{"compound": "NbRhCoCu", "space_group": "F-43m", "method": "LDA", "atomic volume [Å^3/atom]": 12.9}
{"compound": "lead zirconate", "space_group": "Amm2", "system": "+1.5% strain along the [001] axis, no transverse cell relaxation", "method": "r²SCAN+SOC", "hole effective mass m_h* harmonically averaged over directions [m_0]": 0.632, "energy relative to the unstrained structure [meV/atom]": 1.782, "σ (uniaxial, tension positive) [GPa]": 2.535}
{"compound": "ilmenite cadmium metastannate", "space_group": "R-3", "system": "+2.4% strain along the [1-100] axis, no transverse cell relaxation", "method": "r2SCAN", "remark": "doubtful", "hole effective mass m_h* harmonically averaged over directions [m_0]": 3.023}
{"compound": "antifluorite lithium telluride", "method": "optB88-vdW", "theoretical lowest direct bandgap [eV]": 3.219}
{"compound": "TiRuPt2Si5", "space_group": "P3m1", "system": "uniaxial strain ε = +1.5% along [0001]", "method": "r2SCAN", "mean lateral strain ε_lat [%]": -0.533}
{"compound": "Ru2CoPt4Al", "space_group": "P4/mmm", "system": "with the lattice vectors of Ru2CoPt4Cu", "method": "LDA", "theoretical energy band gap [eV]": 0.00}
{"compound": "MgHg3S4", "space_group": "R3m", "method": "r2SCAN", "theoretical energy band gap [eV]": 0.35}
{"compound": "YBiTe", "space_group": "P4/nmm", "method": "PET-OMat-S (machine-learned potential)", "atomic volume [Å^3/atom]": 30.3}
{"compound": "BaCu2InSe3S", "space_group": "Cm", "system": "uniaxial strain ε = -4.5% along [010]", "method": "PBEsol", "DOS within ~0.2 eV of E_F [states/eV per atom]": 0.384, "energy relative to the unstrained structure [meV/atom]": 10.57, "σ (uniaxial, tension positive) [GPa]": -3.026}
{"compound": "lanthanum stannate", "space_group": "Fd-3m", "system": "+3% strain along the [110] axis, no transverse cell relaxation", "method": "r2SCAN", "energy relative to the unstrained structure [meV/atom]": 10.19, "σ (uniaxial, tension positive) [GPa]": 7.858}
{"compound": "NiCuAl4", "space_group": "P3m1", "system": "biaxially strained by -3% in the (10-10) plane", "method": "PBEsol", "atomic volume [Å^3/atom]": 13.5}
{"compound": "BaMgS2", "space_group": "Pmmn", "method": "PBEsol", "lowest q = 0 optical phonon frequency ν_opt (minus sign if imaginary) [cm^-1]": 56.70, "orientationally averaged electronic relative permittivity ε_r,∞": 5.191, "mean long-wavelength refractive index": 2.278}
{"compound": "CdZn6Se7", "space_group": "R3m", "method": "HSE06", "lattice constant a [Å]": 4.070, "lattice constant c [Å]": 70.11, "volumetric mass density [g/cm³]": 5.239, "average nearest-neighbor distance [Å]": 2.477}
{"compound": "SnGe3Si6", "space_group": "Imm2", "method": "SCAN", "remark": "doubtful: the gap is so narrow that the bands may be inverted", "hole effective mass m_h* harmonically averaged over directions [m_0]": 0.175}
{"compound": "ScGa2Al4P7", "space_group": "Imm2", "method": "evGW@r²SCAN", "theoretical energy band gap [eV]": 2.17}
{"compound": "Be4Mg2SeTe5", "space_group": "Cm", "system": "3 GPa", "method": "PBEsol", "remark": "doubtful", "electron effective mass [m_0]": 0.37}
{"compound": "MgCu5S3Te3", "space_group": "P3m1", "method": "r2SCAN", "volumetric mass density [g/cm³]": 5.269, "average nearest-neighbor distance [Å]": 2.339, "lattice constant a [Å]": 3.793, "lattice constant c [Å]": 20.77, "avg. NN distance at the Cu site (4 neighbors) [Å]": 2.401}
{"compound": "InAlPAs", "space_group": "P3m1", "method": "HSE06", "electron effective mass [m_0]": 0.14}
{"compound": "HfZr", "space_group": "P-6m2", "system": "biaxially strained by +3% in the (0001) plane", "method": "r2SCAN", "lattice constant a [Å]": 3.315, "lattice constant c [Å]": 5.000, "volumetric mass density [g/cm³]": 9.410, "average nearest-neighbor distance [Å]": 3.149, "shortest Zr nearest-neighbour distance [Å]": 3.149, "longest Zr–X distance (X = first-shell neighbor) [Å]": 3.315}
{"compound": "CO2", "space_group": "Pbcn", "system": "-0.75% biaxial strain in the (100) plane", "method": "r²SCAN+D3(BJ)", "theoretical lowest direct bandgap [eV]": 7.351}
{"compound": "HfZr7", "space_group": "Immm", "system": "biaxially strained by +2.4% in the (100) plane", "method": "r2SCAN", "longest Zr–X distance (X = first-shell neighbor) [Å]": 3.412, "lattice strain Δd/d_0 of the (100) planes [%]": -1.065}
{"compound": "Ga4NP2Sb", "space_group": "Pm", "method": "LDA", "DOS within ~0.2 eV of E_F [states/eV per atom]": 0.156}
{"compound": "In7P5Sb2", "space_group": "R3m", "method": "r2SCAN", "lattice constant a [Å]": 4.303, "lattice constant c [Å]": 74.11, "volumetric mass density [g/cm³]": 5.040, "average nearest-neighbor distance [Å]": 2.591}
{"compound": "InGa3P2Sb2", "space_group": "Cmm2", "system": "+3% strain along the [100] axis, no transverse cell relaxation", "method": "PBEsol+D3", "theoretical energy band gap [eV]": 0.00}
{"compound": "C10H6Se2", "space_group": "P-1", "system": "+1% biaxial strain in the (001) plane", "method": "HSE06+D3", "theoretical energy band gap [eV]": 3.14}
{"compound": "KBaP", "space_group": "F-43m", "system": "+2.4% equibiaxial strain in (110), other strain components zero", "method": "AK13", "theoretical lowest direct bandgap [eV]": 3.267}
{"compound": "Co9AgCu2", "space_group": "P-1", "system": "ordered, space group P-1, 50% unlike pairs", "method": "r2SCAN", "DOS within ~0.4 eV of E_F [states/eV per atom]": 0.800, "spin polarisation near the Fermi level [%]": -68.21, "maximum local spin moment [μB]": 1.982}
{"compound": "HfCuGa", "space_group": "P-62m", "method": "MACE-MPA-0 (machine-learned potential)", "lowest q = 0 optical phonon frequency ν_opt (minus sign if imaginary) [cm^-1]": 83.27}
{"compound": "Mg3CuN", "space_group": "Pm-3m", "method": "HSE06", "theoretical energy band gap [eV]": 0.00}
{"compound": "niobium pentaiodide", "space_group": "P-1", "system": "8 GPa", "method": "HSE06+D3(BJ)", "remark": "doubtful", "electron effective mass [m_0]": 1.14}
{"compound": "LiS", "space_group": "P63/mmc", "system": "+3% biaxial strain in the (0001) plane", "method": "MS-PBEl", "theoretical energy band gap [eV]": 1.85}
{"compound": "NaIn2Br3", "space_group": "Immm", "system": "Imm2 ordered phase", "method": "CAM-B3LYP", "theoretical energy band gap [eV]": 4.89}